Computed values

The (F_O–F_O) defect complex in polar orthorhombic HfO2 (Pca21) (charge +1, spin 1/2, on the O site with 3 Hf at a mean 2.10 Å and the O site with 3 Hf at a mean 2.10 Å, about C1 symmetry, nucleus: Hf with 7 O at 2.07 to 2.25 Å, 3.18 Å from the atom with the most spin) was studied in PBEsol on HSE06 geometries (remark: this charge is never the stable one; the electron may be partly the host's own), where its net spin within the atom's Voronoi cell equals 0.197 electrons.
Within r²SCAN+rVV10 on r²SCAN geometries, an extra Ir atom in amorphous GeS2 (charge 0, mean over cells' lowest sites) (remark: not checked against measurements; a learned potential made the glass; the guest binds to a flaw of the glass in some cells) is found to have an E_sol vs. bulk Ir of -0.02 eV and a solution energy with a gas-phase Ir atom as reference of -7.60 eV.
thermal atomic layer deposition of ruthenium on Ru(10-15) from Ru(Me-amd)2(CO)2, O3 and H2 dosed in that order (doses: 10 Pa for 2 s then 100 Pa for 10 s then 100 Pa for 10 s, with 5 s purges, Me-amd: N,N'-dimethylacetamidinate) was studied in a mean-field microkinetic model on optB88-vdW//rev-vdW-DF2 (worse than guessing on published processes) (remark: this model missed its lab check; every site acts as a step edge in the model; the precursor already loosens a ligand as it lands; the model has no sink for the precursor's carbon, so any that stays limits growth; no sign that the precursor is stable; the window has gaps; near this end, growth that counts as self-limited may still rise with the dose), where its upper temperature limit of the ALD window (scanned from 50 to 400 °C) equals 400 °C.
A Ga atom (bonded to 4 O; 3.57 Å from the defect) at interstitial H (charge -1; as H on metal; nearest metals Ga at 1.6 Å, Ga at 2.0 Å, Ga at 2.5 Å, Ga at 3.1 Å and Zn at 3.4 Å) in gallium zinc oxide (amorphous, 2 Ga per 1 Zn) was studied in r²SCAN (remark: not checked against measurements; a learned potential made the glass; usually not the lowest form at this charge; without the cell's charged background, about 0.2 eV higher per unit of positive charge; with the core hole its sign may differ), where its initial-state ΔBE(Ga 1s) vs. the Ga mean in the defect-free film equals 0.14 eV and its Ga 1s BE shift (initial state only, same atom, defective minus pristine) equals -0.10 eV.
Mn_B in zinc blende BP (F-43m) was studied in DD-RSH-CAM, where its d_NN(Mn–P) at q = +1 equals 2.24 Å, its Mn off-site displacement, q = +1 equals 0.01 Å, its d_NN(Mn–P) at q = 0 equals 2.22 Å, its Mn off-site displacement, q = 0 equals 0.01 Å, its d_NN(Mn–P) at q = -1 equals 2.21 Å and its Mn off-site displacement, q = -1 equals 0.02 Å.
Within HSE, the (Y_Ge–Y_Ge) defect complex in alpha-quartz GeO2 (charge -1, spin 1/2, about C1 symmetry, nucleus: O with 1 Ge at 1.81 Å, with the most spin) (remark: this charge is never the stable one) is found to have a ¹⁷O principal hyperfine coupling constant (smallest in magnitude) of 93.2 MHz, a ¹⁷O principal hyperfine coupling constant (middle by magnitude) of 95.8 MHz, a ¹⁷O A-tensor eigenvalue of largest magnitude of -305 MHz and an A_iso^core(¹⁷O) of 114 MHz.
An ordered monolayer of the thiol C6H5F9S (R-SH → RS* + ½ H2, R = 1H,1H,2H,2H-perfluorohexyl) on adsorbate-free Ta(110) surface (3.26 × 10¹⁴ molecules/cm², 1 per cell) was studied in optB88-vdW on rev-vdW-DF2 geometries (remark: not checked against measurements; noisy by about 0.05 eV), where its substrate work function before coating equals 4.97 eV.
The ligand transfer F* + B(CH3)3 → CH3* + BF(CH3)2, which hands CH3 to a top Al atom (originally bonded to 3 O and 3 F) on fluorinated (0001)-oriented alpha-phase Al2O3, fluorine areal density 15.3×10¹⁴ cm⁻² (periodic surface cell, 1.37 nm² in area) was studied in rev-vdW-DF2//r²SCAN+rVV10 (remark: r2SCAN+rVV10 missed its lab check on barriers; a surface atom is also pulled from its site), where its E_a from the adsorbed state equals 2.59 eV, its transition-state energy relative to the separated reactants equals 2.33 eV and its reverse activation barrier relative to the adsorbed products equals 0.57 eV.
Within r²SCAN, NbAl3 (I4/mmm) (D022 structure, in shear on (001) along [110], other stresses relaxed) (remark: past the first instability in r2SCAN) is found to have a strain along the plane normal under 21% shear of 3.5 %, a strain along the plane normal under 24.5% shear of 4.7 % and a strain along the plane normal under 28% shear of 5.9 %.
Tc_Si in β-Si3N4 (net spin moment: 0 μB for charge -1, 1 μB for charge -2) was studied in HISS + one-dimensional multiphonon theory with HSE06 coupling (remark: the carrier changes its orbital on the way; from an extrapolated curve; such values missed their lab check badly, and real capture can be far faster), where its direct MPE electron capture cross section at 300 K (initial charge -1) equals 2.6e-18 cm².
H2 on Si-terminated C54 TiSi2(111) with a preadsorbed hydrogen density of 17.6 × 10¹⁴ atoms/cm² (slab area 1.36 × 10⁻¹⁴ cm² per cell) was studied in rev-vdW-DF2 (remark: the surface itself rearranges; the layer has a lower arrangement that the search missed; the search may have missed a lower arrangement of the layer; may include a further rebuilding of the surface), where its q_Bader(ads) equals 0.00 e, its change in work function due to adsorption equals 0.00 eV and its maximum harmonic vibrational wavenumber of the adsorbate equals 4277 cm⁻¹.
Interstitial Li in HfZrO4 (P21) (an ordered alloy) was studied in HSE (remark: this charge state isn't settled), where its d_NN(Li–O) at q = -1 equals 1.81 Å.